crystal, space group, case, theory, remark, result
monoclinic HfO₂, #14, "point defect Ca_Hf, charge -2", r2SCAN meta-GGA, -, "Bader charge of O (mean over 2 atoms 2.2 Å from the defect's centre) -1.28 e; Bader charge of O (one atom 2.3 Å from the defect's centre, the lower in value of 2 sorts there) -1.34 e; Bader charge of O (one atom 2.3 Å from the defect's centre, the higher in value of 2 sorts there) -1.28 e; Bader charge of O (mean over 3 atoms 2.4 Å from the defect's centre) -1.35 e; Bader charge of Hf (one atom 3.3 Å from the defect's centre) 2.63 e; Bader charge of Hf (mean over 5 atoms 3.4 Å from the defect's centre) 2.64 e"
low-cristobalite SiO₂ (101) facet terminated by single silanols at 4.9/nm², -, "surface O atom (bonded to Si, and to Ta of the adsorbate; 0.3 Å below the adsorbate-free surface's top heavy atom) beside the adsorbed product of the step O-TaCl4* + SiH4 → O-TaHCl3* + SiH3Cl (earlier: TaCl5 binds at O-H and loses Cl as HCl), coverage 0.61 per nm²", r2SCAN on r2SCAN+rVV10 geometries, the product may have lower forms, "Bader charge of O (ground state) -1.34 e; Bader charge of O (with the core hole, counting its charge) -0.81 e"
adsorbate-free Cu(111), -, "O atom (bonded to Mo, and to 2 Cu of the surface) of intact adsorbed MoO2Cl2, coverage 1.14 per nm²", r2SCAN on r2SCAN+rVV10 geometries, "partly dissociated, with a bond stretched by over 18%; at best metastable, as a reacted form is lower", "Bader charge of O (ground state) -0.95 e; Bader charge of O (with the core hole, counting its charge) -0.69 e; adsorbate's gain of Bader electrons with the core hole (which overstates the charge transfer) 0.84"
hexagonal La₂O₃, -, "point defect Sb_La, charge -2, on the O site with 4 La at 2.37 to 2.45 Å, atom: O with 5 La at 2.37 to 2.88 Å and 2 O at 2.89 to 3.00 Å, 3.0 Å from the defect", r2SCAN meta-GGA, -, Bader charge of O (ground state) -1.40 e; change in the Bader charge of O (from the perfect crystal) 0.04 e
monoclinic HfO₂(001) film with TaN(001) top and bottom electrodes, -, O atom (bonded to 3 Hf at 2.11 to 2.53 Å and 1 Ta at 2.23 Å; 2.2 Å into the monoclinic HfO2(001) from the electrode's outer plane) in a stack, r2SCAN meta-GGA, "one small model of the interface; the stack has a lower, rebuilt form", Bader charge of O (ground state) -1.42 e; gain of electrons on the atom with a core hole (in the bands within about 1 eV of the Fermi level) 0.00
B4 ZnO, -, "Na_Zn-Hᵢ complex, charge 0, atom: O with 3 Zn at 1.92 Å and 1 Na at 2.18 Å, 2.2 Å from the defect", r2SCAN meta-GGA, -, Bader charge of O (ground state) -1.29 e; change in the Bader charge of O (from the perfect crystal) -0.02 e
"orthorhombic Hf₀.₅Zr₀.₅O₂ MIM structure (W(001) electrodes, O excess of 6.0 atoms/nm²)", -, O atom (bonded to 1 W at 2.05 Å and 2 Zr at 2.14 to 2.19 Å; 2.6 Å from the defect's centre; 2.0 Å into the orthorhombic Hf0.5Zr0.5O2 from the electrode's outer plane that the polarization points towards) at H on O's site (1.1 Å outside the electrode's outer plane that the polarization points towards) in a stack, r2SCAN meta-GGA, "one small model of the interface; the stack has a lower, rebuilt form; includes a wider rearrangement of the stack", Bader charge of O (ground state) -1.34 e; gain of electrons on the atom with a core hole (in the bands within about 1 eV of the Fermi level) -0.03
bare InP(110), -, "O atom (bonded to H and C; donating an H bond to O) of intact adsorbed acetylacetone (enol), coverage 0.68 per nm²", r2SCAN on r2SCAN+rVV10 geometries, "less sure, as electrons probably drifted into a level that the hole pulls down", "Bader charge of O (with the core hole, counting its charge) -0.77 e; adsorbate's gain of Bader electrons with the core hole (which overstates the charge transfer) 0.24"
"α-Al₂O₃ (0001) (hydroxylated, bridging OH: 15.3 nm⁻²)", -, "surface O atom (bonded to H and 2 Al, and to Hf of the adsorbate; donating 2 H bonds to O; level with the adsorbate-free surface's top heavy atom; one of 2 alike) beside the adsorbed product of the step O-H* + HfCl4 → O-HfCl3* + HCl, coverage 0.73 per nm²", r2SCAN on r2SCAN+rVV10 geometries, the product may have lower forms, "Bader charge of O (ground state) -1.50 e; Bader charge of O (with the core hole, counting its charge) -0.94 e; range of the initial-state O 1s shifts over the like atoms (highest less lowest) 0.34 eV"
bare Co(0001), -, "O atom (in MoO2; bonded to Mo, and to 3 Co of the surface) of the adsorbed product of the step MoO2Cl* → MoO2* + Cl* (earlier: MoO2Cl2 dissociates at its bond to Cl), coverage 1.19 per nm²", r2SCAN on r2SCAN+rVV10 geometries, the product may have lower forms, "Bader charge of O (ground state) -1.08 e; Bader charge of O (with the core hole, counting its charge) -0.75 e; adsorbate's gain of Bader electrons with the core hole (which overstates the charge transfer) 0.78"
monoclinic hafnium zirconium oxide (HfZrO₄), #7, "Si_Hf-V_O complex, polar orthorhombic phase, Hf and Zr in alternate (001) planes, charge 0, on the O site with 2 Hf at 2.04 to 2.13 Å and 1 Zr at 2.17 Å", r2SCAN meta-GGA, -, "Bader charge of O (one atom 3.0 Å from the defect's centre) -1.33 e; Bader charge of O (mean over 2 atoms 3.2 Å from the defect's centre) -1.29 e; Bader charge of Zr (one atom 3.3 Å from the defect's centre) 2.63 e; Bader charge of Zr (one atom 3.4 Å from the defect's centre) 2.66 e; Bader charge of O (one atom 3.5 Å from the defect's centre, the lower in value of 2 sorts there) -1.36 e; Bader charge of O (one atom 3.5 Å from the defect's centre, the higher in value of 2 sorts there) -1.30 e"
2H-MoS₂, -, "O_S-V_Mo complex, 2H polytype, at the measured lattice, charge -2, atom: O with 2 Mo at 1.91 to 2.00 Å, part of the defect", r2SCAN meta-GGA, -, Bader charge of O (ground state) -0.96 e
monoclinic ZrO2, P21/c, "Se on O's site, charge 0, on the O site with 3 Zr at 2.05 to 2.16 Å, atom: O with 4 Zr at 2.08 to 2.28 Å, 4.4 Å from the defect", r2SCAN meta-GGA, -, Bader charge of O (ground state) -1.34 e; change in the Bader charge of O (from the perfect crystal) 0.02 e
Ru(0001) slab with an ordered (2×2) overlayer of O adatoms in threefold hcp positions (¼ monolayer), -, "surface O atom (bonded to 3 Ru, and to Zr of the adsorbate; 0.2 Å above the adsorbate-free surface's top heavy atom) beside intact adsorbed ZrCl4, coverage 0.99 per nm²", r2SCAN on r2SCAN+rVV10 geometries, -, "Bader charge of O (ground state) -1.07 e; Bader charge of O (with the core hole, counting its charge) -0.74 e"
additional O atom in a-Ta₂N, -, "in one cell, at the highest saddle of the easiest endless path, with nearby atoms Ta 1.98, Ta 1.99, Ta 2.20 Å away", r2SCAN meta-GGA, a learned potential made the glass, Bader charge of O -1.32 e; rough partial volume of O 9.2 Å³; largest displacement of a host atom (one of Ta) 0.65 Å
bixbyite In₂O₃, #206, "Si_In-Oᵢ complex, charge -1, on the In site with 6 O at 2.13 to 2.23 Å, atom: O with 1 Si at 1.63 Å and 3 In at 2.15 to 2.37 Å, part of the defect", r2SCAN meta-GGA, -, Bader charge of O (ground state) -1.47 e; change in the Bader charge of O (from the perfect crystal) -0.18 e
gaseous trimethoxy(propyl)silane (Si(nPr)(OMe)3), -, "O atom (bonded to C and Si; one of 3 alike), isolated molecule", r2SCAN on r2SCAN+rVV10 geometries, -, "Bader charge of O (ground state) -1.39 e; Bader charge of O (with the core hole, counting its charge) -0.77 e; range of the initial-state O 1s shifts over the like atoms (highest less lowest) 0.09 eV"
hydroxylated (010) face of beta-Ga₂O₃ bearing 5.8 terminal and 5.8 bridging OH groups per square nanometer, -, "O atom (in ClMoO2; bonded to Mo) of the adsorbed product of the step O-H* + MoO2Cl2 → O-MoO2Cl* + HCl, coverage 0.73 per nm²", r2SCAN on r2SCAN+rVV10 geometries, the product may have lower forms, "Bader charge of O (ground state) -0.77 e; Bader charge of O (with the core hole, counting its charge) -0.52 e; adsorbate's gain of Bader electrons with the core hole (which overstates the charge transfer) 0.39"
monoclinic indium gallium zinc oxide (InGaZnO₄), #10, "point defect V_Ga, Ga and Zn ordered in rows, charge -3", r2SCAN meta-GGA, -, Bader charge of O (mean over 2 atoms 2.1 Å from the defect's centre) -1.25 e; Bader charge of O (mean over 2 atoms 2.2 Å from the defect's centre) -1.27 e; Bader charge of O (one atom 2.7 Å from the defect's centre) -1.29 e; Bader charge of Zn (mean over 2 atoms 3.0 Å from the defect's centre) 1.34 e; Bader charge of Ga (one atom 3.0 Å from the defect's centre) 1.93 e; Bader charge of Zn (mean over 4 atoms 3.3 Å from the defect's centre) 1.31 e
gaseous 4-methylamino-3-penten-2-one (Hacnac), -, "O atom (bonded to C; accepting an H bond from N), isolated molecule", r2SCAN on r2SCAN+rVV10 geometries, -, "Bader charge of O (ground state) -1.20 e; Bader charge of O (with the core hole, counting its charge) -0.70 e"
"Cl/Si(100)-(2×1) (1 ML, one Cl per dimer atom)", -, "O atom (in O4Ru; bonded to Ru, and to 2 Si of the surface; O-Ru 2.26 Å, O-surface Si 1.65 to 1.72 Å; one of 2 alike) of reacted RuO4 (split into Ru (on Si) and 4 × O (on Si)), coverage 0.85 per nm²", r2SCAN on r2SCAN+rVV10 geometries, "other products may be lower; less sure, as electrons probably drifted into a level that the hole pulls down", "Bader charge of O (with the core hole, counting its charge) -0.97 e; adsorbate's gain of Bader electrons with the core hole (which overstates the charge transfer) 0.44"
"NH₂/NH-terminated a-Si₃N₄ (4.3 NH₂ nm⁻², 4.3 NH nm⁻²)", -, "O atom (bonded to Ru) of intact adsorbed RuO4, coverage 0.86 per nm²", r2SCAN on r2SCAN+rVV10 geometries, "one small patch, and a learned potential made the glass; the surface is metastable, as it has a lower form; a bond of the surface opens; less sure, as electrons probably drifted into a level that the hole pulls down", "Bader charge of O (with the core hole, counting its charge) -0.46 e; local spin moment of O (with the core hole) -0.02 μB; adsorbate's gain of Bader electrons with the core hole (which overstates the charge transfer) 0.60"
α-quartz GeO₂, #152, "point defect Hᵢ, charge +1", r2SCAN meta-GGA, -, Bader charge of O (one atom 3.7 Å from the defect's centre) -1.25 e
cubic Au-Al compound AuAl₂, #225, "one O atom captured by the Al monovacancy, O next to 3 Al, one Au atom moved from its own site to a site of Al", r2SCAN meta-GGA, -, Bader charge of O -1.76 e; Bader volume of O 15.4 Å³
"Mo(110), with half a layer of O in threefold hollows (2×1)", -, "surface O atom (bonded to 3 Mo, and to S of the adsorbate; 0.2 Å above the adsorbate-free surface's top heavy atom) beside reacted SF6 (split into F3S (on O) and 3 × F (on Mo)), coverage 0.89 per nm²", r2SCAN on r2SCAN+rVV10 geometries, other products may be lower, "Bader charge of O (ground state) -1.11 e; Bader charge of O (with the core hole, counting its charge) -0.74 e"
"hydroxylated anatase TiO2(001), with 4.7 terminal OH per nm²", -, "surface O atom (bonded to Ti, and to Hf of the adsorbate; accepting an H bond from O; 0.1 Å above the adsorbate-free surface's top heavy atom) beside reacted Hf(NMe2)4 (turned into C8H25HfN4 (with H from the slab, on O and Ti)), coverage 0.78 per nm²", r2SCAN on r2SCAN+rVV10 geometries, the real surface's full reconstruction is left out; other products may be lower, "Bader charge of O (ground state) -1.14 e; Bader charge of O (with the core hole, counting its charge) -0.73 e"
additional O atom in a-Ru₇₀Ta₃₀, -, "in one cell, at the most stable site, with nearby atoms Ta 2.10, Ta 2.16, Ta 2.16, Ta 2.18, Ru 2.28 Å away", r2SCAN meta-GGA, "a most stable site has a host atom moved to another place, and a lower one may have been missed; a learned potential made the glass", Bader charge of O -1.27 e; rough partial volume of O 5.3 Å³; largest displacement of a host atom (one of Ru) 1.70 Å
"HfO₂ (monoclinic, (001) orientation) between TiN(111) electrode layers", -, O atom (bonded to 2 Hf at 1.99 to 2.00 Å and 1 Ti at 2.04 Å; 2.1 Å into the monoclinic HfO2(001) from the electrode's outer plane) in a stack, r2SCAN meta-GGA, one small model of the interface, Bader charge of O (ground state) -1.35 e; gain of electrons on the atom with a core hole (in the bands within about 1 eV of the Fermi level) -0.01
adsorbate-free Ta(110), -, "O atom (in C2H5O; bonded to C, and to 3 Ta of the surface) of reacted EtOH (split into C2H5O (on Ta) and H (on Ta)), coverage 0.81 per nm²", r2SCAN on r2SCAN+rVV10 geometries, other products may be lower, "Bader charge of O (ground state) -1.27 e; Bader charge of O (with the core hole, counting its charge) -0.80 e; adsorbate's gain of Bader electrons with the core hole (which overstates the charge transfer) 0.42"
sinoite (Si₂N₂O), -, "point defect V_O, charge -2, atom: O with 2 Si at 1.63 to 1.67 Å, 3.6 Å from the defect", r2SCAN meta-GGA, the vacancy's electrons may be shared out unevenly, Bader charge of O (ground state) -1.66 e; change in the Bader charge of O (from the perfect crystal) -0.02 e
bare TiN(100), -, "O atom (bonded to H and C, and to Ti of the surface; donating an H bond to O) of intact adsorbed acetylacetone (enol), coverage 0.86 per nm²", r2SCAN on r2SCAN+rVV10 geometries, -, "Bader charge of O (ground state) -1.23 e; Bader charge of O (with the core hole, counting its charge) -0.80 e; adsorbate's gain of Bader electrons with the core hole (which overstates the charge transfer) 0.49"
clean MgO(100), -, "surface O atom (bonded to 4 Mg, and to Hf of the adsorbate; 0.5 Å above the adsorbate-free surface's top heavy atom) beside intact adsorbed HfCl4, coverage 0.71 per nm²", r2SCAN on r2SCAN+rVV10 geometries, a bond of the surface opens, "Bader charge of O (ground state) -1.43 e; Bader charge of O (with the core hole, counting its charge) -0.86 e"